Simulation summary

At the PET-OMat-S+D3(BJ) (machine-learned potential) level, Cs₂PbSnBr₆ (space group P4/m, No. 83) shows a lowest optical phonon at the zone centre (negative if imaginary) of -29.20 cm⁻¹.

At the MACE-MPA-0 (machine-learned potential) level, MnPtPd₂Fe₄ (space group Pmmm, No. 47) shows a lowest optical phonon at the zone centre (negative if imaginary) of 91.94 cm⁻¹.

At the PBE level, TeO3 (space group R-3c) (at 5 GPa) shows a lowest optical phonon at the zone centre (negative if imaginary) of 199.3 cm⁻¹.

According to PBEsol, LaTeCl (space group P4/nmm, No. 129) (-3.6% uniaxial strain along [110], other dimensions held) has a lowest optical phonon at the zone centre (negative if imaginary) of 62.11 cm⁻¹.

According to PET-OMat-S (machine-learned potential), VFeO₃ (space group R3, No. 146) has a lowest optical phonon at the zone centre (negative if imaginary) of 157.4 cm⁻¹.

According to PBEsol, NbWAl₆ (space group P4/mmm, No. 123) (at 8 GPa) has a lowest optical phonon at the zone centre (negative if imaginary) of 132.2 cm⁻¹.

At the PET-OMat-S (machine-learned potential) level, Hf3Zr (space group Pmm2) (+2.4% biaxial strain in the (010) plane, other dimensions held) shows a lowest optical phonon at the zone centre (negative if imaginary) of 66.79 cm⁻¹.

At the MACE-MPA-0 (machine-learned potential) level, rock-salt YSe (space group Fm-3m, No. 225) (-2.4% biaxial strain in the (001) plane) shows a lowest optical phonon at the zone centre (negative if imaginary) of 163.3 cm⁻¹.

At the PBE level, Li2TaNbO6 (space group R-3) shows a lowest optical phonon at the zone centre (negative if imaginary) of -113.7 cm⁻¹.

According to PBE, Al2PAs (space group P-4m2) has a lowest optical phonon at the zone centre (negative if imaginary) of 120.7 cm⁻¹, a mean electronic relative permittivity of 8.794 and a long-wavelength refractive index (mean over directions) of 2.965.

At the PBE level, a sheet of NbSe2 shows a lowest optical phonon at the zone centre (negative if imaginary) of 124.7 cm⁻¹.

At the PET-OMat-S (machine-learned potential) level, NbMoN2 (space group P3m1) shows a lowest optical phonon at the zone centre (negative if imaginary) of 84.96 cm⁻¹.

At the rev-vdW-DF2 level, h-BN (-1% biaxial strain in the (0001) plane) shows a lowest optical phonon at the zone centre (negative if imaginary) of 34.08 cm⁻¹.

According to PBE, LiZr2NiIn (space group Cmmm) has a lowest optical phonon at the zone centre (negative if imaginary) of 82.12 cm⁻¹.

According to MACE-MPA-0 (machine-learned potential), CaNiPCl (space group I-4m2) has a lowest optical phonon at the zone centre (negative if imaginary) of -213.9 cm⁻¹.

According to PW91, a 2D sheet of SbI₃ has a lowest optical phonon at the zone centre (negative if imaginary) of 28.17 cm⁻¹.